Simulation summary

[rev-vdW-DF2] the reaction Al(CH3CH(CH2)CH3)* → Al* + CH3CH(CH2)CH3* on Al/Cu-terminated θ-CuAl2(101) (remark: this method puts whole depositions too far uphill): reaction energy at infinite separation of the adsorbed species = 0.06 eV
[optB88-vdW//rev-vdW-DF2] Rh(CH2CHCH)_ads → Rh_ads + CH2CHCH_ads on rhodium (100) (remark: this method puts whole depositions too far uphill): reaction energy at infinite separation of the adsorbed species = -0.07 eV
[r2SCAN+rVV10//rev-vdW-DF2] CH3CH* → CH3C* + H* over the clean Al-terminated D023-ZrAl3(110) surface (remark: not checked against measurements): reaction energy at infinite separation of the adsorbed species = 0.53 eV
[r2SCAN+rVV10//rev-vdW-DF2] reaction Ni(tmeda)(C2H5)Cl* + H* → Ni(tmeda)Cl* + C2H6* on Al-terminated Ni2Al3(10-11), tmeda: tetramethylethylenediamine (remark: this method puts whole depositions too far uphill; a bond is so stretched that an adsorbate may be little more than its pieces; a pose with a barely broken bond is lower): reaction energy at infinite separation of the adsorbed species = -1.25 eV